Simulation summary

Within B3LYP-D4/C-PCM, the aqueous cleavage of the Hf-O bond of Hf(OH)2F-OHf(OH)3 (a cluster model of HfO2) by HCl (3 further explicit waters, etchant at 1 mol/L, its parts already together, a path on which the metal first binds the new group) (remark: this method missed its lab check; the metal has fewer neighbors than in many solids, so may react far more easily than its film; the metal may hold too few waters; ωB97M-V's barriers on metals are below measured ones; forms with a further bridge, which can be much lower, were left out) is found to have a free-energy increase ΔG at 25 °C between the two states identified by ωB97M-V as setting the barrier of 47.4 kJ mol⁻¹.
the aqueous cleavage of the Al-O bond of Al(OH)F(H2O)-OAl(OH)2(H2O) (a cluster model of Al2O3) by acid hydrolysis with H3O⁺ (3 further explicit waters, etchant at 1 mol/L, hydrolysis) was studied in B3LYP-D4/C-PCM (remark: this method missed its lab check; the metal has fewer neighbors than in many solids, so may react far more easily than its film; the metal may hold too few waters; ωB97M-V's barriers on metals are below measured ones; forms with a further bridge, which can be much lower, were left out), where its free-energy increase ΔG at 25 °C between the two states identified by ωB97M-V as setting the barrier equals 56.7 kJ mol⁻¹.
the aqueous-phase oxidation of Ga(OH)₂(H₂O)-PH₂ (a cluster representing GaP) at the Ga-P bond by the HO₂⁻ ion (3 further explicit waters, etchant at 1 mol/L, multistep oxidation) was studied in B3LYP-D4/C-PCM (remark: this method missed its lab check; B3LYP-D4 and ωB97M-V disagree, so the saddle may be misplaced; the metal has fewer neighbors than in many solids, so may react far more easily than its film; the metal may hold too few waters; ωB97M-V's barriers on metals are below measured ones), where its free-energy increase ΔG at 25 °C between the two states identified by ωB97M-V as setting the barrier equals 75.1 kJ mol⁻¹.
the aqueous VO(OH)₂-OVO(OH)₂ + HF₂⁻ reaction (V–O cleavage, V₂O₅ cluster model) (3 further explicit waters, etchant at 1 mol/L, a path on which the metal first binds the new group) was studied in B3LYP-D4/C-PCM (remark: this method missed its lab check; the metal has fewer neighbors than in many solids, so may react far more easily than its film; the metal may hold too few waters; ωB97M-V's barriers on metals are below measured ones; forms with a further bridge, which can be much lower, were left out), where its free-energy increase ΔG at 25 °C between the two states identified by ωB97M-V as setting the barrier equals 24.4 kJ mol⁻¹.
Within B3LYP-D4/C-PCM, the Si-Si cleavage reaction between F⁻(aq) and the Si(OH)₃-SiH₂OH cluster model of silicon (3 further explicit waters, etchant at 1 mol/L, associative path) (remark: this method missed its lab check; a lower path may exist) is found to have a free-energy increase ΔG at 25 °C between the two states identified by ωB97M-V as setting the barrier of 76.1 kJ mol⁻¹.
Within B3LYP-D4/C-PCM, the aqueous cleavage of the Si-Si bond of SiF-Si at a corner of a ten-atom cage cut from silicon and capped with H, as on a (111) face (a cluster model of silicon) by HF (3 further explicit waters, etchant at 1 mol/L, associative path) (remark: this method missed its lab check; a lower path may exist) is found to have a free-energy increase ΔG at 25 °C between the two states identified by ωB97M-V as setting the barrier of 126.6 kJ mol⁻¹.
the aqueous cleavage of the Si-O bond of Si(OPO(OH)2)(OSiH3)2-OSiH3 (a cluster model of SiO2) by acid hydrolysis with H3O⁺ (3 further explicit waters, etchant at 1 mol/L, associative path) was studied in B3LYP-D4/C-PCM (remark: this method missed its lab check; probably too high, as the hydronium must stay beside the bond), where its free-energy increase ΔG at 25 °C between the two states identified by ωB97M-V as setting the barrier equals 66.3 kJ mol⁻¹.
Within B3LYP-D4/C-PCM, the aqueous cleavage of the Hf-O bond of Hf(OH)3-OAl(OH)2(H2O) (a cluster model of doped or mixed HfO2) by water (3 further explicit waters, in pure water, hydrolysis) (remark: this method missed its lab check; the metal has fewer neighbors than in many solids, so may react far more easily than its film; the metal may hold too few waters; ωB97M-V's barriers on metals are below measured ones; forms with a further bridge, which can be much lower, were left out) is found to have a free-energy increase ΔG at 25 °C between the two states identified by ωB97M-V as setting the barrier of 50.3 kJ mol⁻¹.
Si–H bond cleavage in the silicon cluster model Si(SiH₃)F₂-H by HF₂⁻ in aqueous solution (3 further explicit waters, etchant at 1 mol/L, associative path) was studied in B3LYP-D4/C-PCM (remark: this method missed its lab check), where its free-energy increase ΔG at 25 °C between the two states identified by ωB97M-V as setting the barrier equals 45.6 kJ mol⁻¹.
the aqueous cleavage of the Si-Sn bond of SiH2(OH)-SnH3 (a cluster model of SiGeSn) by water (3 further explicit waters, in pure water, direct path with no adduct) was studied in B3LYP-D4/C-PCM (remark: this method missed its lab check), where its free-energy increase ΔG at 25 °C between the two states identified by ωB97M-V as setting the barrier equals 56.1 kJ mol⁻¹.
Within B3LYP-D4/C-PCM, the Si(OH)₃-OSi(OH)₃ + HF₂⁻ + NH₄⁺ reaction (aqueous, Si-O cleavage, SiO₂ cluster model) (3 further explicit waters, etchant at 1 mol/L, its parts already together, associative path) (remark: this method missed its lab check) is found to have a free-energy increase ΔG at 25 °C between the two states identified by ωB97M-V as setting the barrier of 56.9 kJ mol⁻¹.
the aqueous cleavage of the Si-O bond of SiF3-OSi(CH3)3 (a cluster model of a silylated oxide or low-k film) by F⁻ (3 further explicit waters, etchant at 1 mol/L, associative path) was studied in B3LYP-D4/C-PCM (remark: this method missed its lab check), where its free-energy increase ΔG at 25 °C between the two states identified by ωB97M-V as setting the barrier equals 42.6 kJ mol⁻¹.
the aqueous-phase oxidation of Ge(SiH₃)₃-SiH₃ (a model cluster for SiGe) with H₂O₂ at the Ge-Si bond (3 further explicit waters, etchant at 1 mol/L, one-step oxidation) was studied in B3LYP-D4/C-PCM (remark: this method missed its lab check; ωB97M-V's barriers for Ge and SiGe are far above those from measured etch rates), where its free-energy increase ΔG at 25 °C between the two states identified by ωB97M-V as setting the barrier equals 129.4 kJ mol⁻¹.
SiH₂(SiH₃)-SiH₃ + OH⁻ + N(CH₃)₄⁺ (aqueous Si–Si cleavage, Si cluster model) (3 further explicit waters, etchant at 1 mol/L, its parts already together, associative path) was studied in B3LYP-D4/C-PCM (remark: this method missed its lab check), where its free-energy increase ΔG at 25 °C between the two states identified by ωB97M-V as setting the barrier equals 59.8 kJ mol⁻¹.
Within B3LYP-D4/C-PCM, the OH⁻-induced splitting of the Si–N bond of the water-solvated silicon nitride cluster Si(NH₂)₃-N(SiH₃)₂ (3 further explicit waters, etchant at 1 mol/L, associative path) (remark: this method missed its lab check; ωB97M-V's Si-N barriers are far below those from measured etch rates) is found to have a free-energy increase ΔG at 25 °C between the two states identified by ωB97M-V as setting the barrier of 71.2 kJ mol⁻¹.
Within B3LYP-D4/C-PCM, aqueous Si-H hydrolysis of the SiGe model cluster SiH(GeH₃)₂-H by H2O (3 further explicit waters, in pure water, direct path with no adduct) (remark: this method missed its lab check) is found to have a free-energy increase ΔG at 25 °C between the two states identified by ωB97M-V as setting the barrier of 146.3 kJ mol⁻¹.
the aqueous oxidation of the Si-Si bond of Si(SiH3)(NH2)(OH)-SiH3 (a cluster model of silicon with nitrogen) by H2O2 (3 further explicit waters, etchant at 1 mol/L, multistep oxidation) was studied in B3LYP-D4/C-PCM (remark: this method missed its lab check), where its free-energy increase ΔG at 25 °C between the two states identified by ωB97M-V as setting the barrier equals 60.7 kJ mol⁻¹.
Within B3LYP-D4/C-PCM, the aqueous cleavage of the Si-N bond of Si(NH2)3-N(SiH3)2 (a cluster model of silicon nitride) by acetic acid (3 further explicit waters, etchant at 1 mol/L, associative path) (remark: this method missed its lab check; probably overstates the barrier, as another protonated group would leave first; ωB97M-V's Si-N barriers are far below those from measured etch rates) is found to have a free-energy increase ΔG at 25 °C between the two states identified by ωB97M-V as setting the barrier of 114.0 kJ mol⁻¹.
Within B3LYP-D4/C-PCM, Si-O scission by H₃PO₄ (aqueous, HSQ cluster model SiH₂(OSiH₃)-OSiH₃) (3 further explicit waters, etchant at 1 mol/L, associative path) (remark: this method missed its lab check) is found to have a free-energy increase ΔG at 25 °C between the two states identified by ωB97M-V as setting the barrier of 69.5 kJ mol⁻¹.
Si–Si bond scission in Si(SiH₃)F₂-SiH₃ (Si cluster model) by aqueous HF in the presence of HCl (3 further explicit waters, etchant at 1 mol/L, its parts already together, associative path) was studied in B3LYP-D4/C-PCM (remark: this method missed its lab check), where its free-energy increase ΔG at 25 °C between the two states identified by ωB97M-V as setting the barrier equals 129.0 kJ mol⁻¹.
Within B3LYP-D4/C-PCM, HF-mediated Si–O bond hydrolysis in SiF₃–OSiH₃ (SiO₂ cluster model) in water (3 further explicit waters, etchant at 1 mol/L, associative path) (remark: this method missed its lab check) is found to have a free-energy increase ΔG at 25 °C between the two states identified by ωB97M-V as setting the barrier of 46.2 kJ mol⁻¹.
Within B3LYP-D4/C-PCM, the aqueous-phase oxidation of SiH₂(OH)-Ge(GeH₃)₃ (a model cluster for SiGe) with H₂O₂ at the Si-Ge bond (3 further explicit waters, etchant at 1 mol/L, multistep oxidation) (remark: this method missed its lab check; ωB97M-V's barriers for Ge and SiGe are far above those from measured etch rates) is found to have a free-energy increase ΔG at 25 °C between the two states identified by ωB97M-V as setting the barrier of 78.0 kJ mol⁻¹.
the cleavage by aqueous HF of the Si–O bond in the PSG cluster model Si(OH)₃-OPO(OH)₂ (3 further explicit waters, etchant at 1 mol/L, associative path) was studied in B3LYP-D4/C-PCM (remark: this method missed its lab check), where its free-energy increase ΔG at 25 °C between the two states identified by ωB97M-V as setting the barrier equals 44.6 kJ mol⁻¹.
the Si-H oxidation step for SiGeSn in aqueous PAA (peracetic acid) modeled with the Si(SiH₃)(SnH₃)(OH)-H cluster (3 further explicit waters, etchant at 1 mol/L, multistep oxidation) was studied in B3LYP-D4/C-PCM (remark: this method missed its lab check), where its free-energy increase ΔG at 25 °C between the two states identified by ωB97M-V as setting the barrier equals 89.5 kJ mol⁻¹.